Calculated properties

compound; case; functional; remark; Fermi-level-independent charge state within the band gap of Si [e]
O_i near the interfaces of Hf0.5Zr0.5O2 with a SiO2 interlayer on Si(001); 0.3 Å into the amorphous Hf0.5Zr0.5O2 from interface 2, the first interface of SiO2 with Hf0.5Zr0.5O2, bonded to 1 Hf + 1 O + 1 Zr at charge 0, bonded to 1 Si + 1 Zr at charge -2; HISS; "one site in one model; shallow levels aren't counted; the defect moves or rebonds away from this site"; -2
O vacancy with added H and OH near the interface of SiO2 on Si(001) (model 3); 1.8 Å into the amorphous SiO2 from interface 1; HISS; "one site in one model; shallow levels aren't counted; a lower structure may be missing; its depth differs with its charge"; 0.00
O vacancy near the interface of HfO2/SiO2 on Si(001) (model 2); 2.8 Å into the amorphous SiO2 from interface 3, the second interface of SiO2 with HfO2, at a site bonded to 2 Si; r²SCAN; "one site in one model; shallow levels aren't counted"; 0.00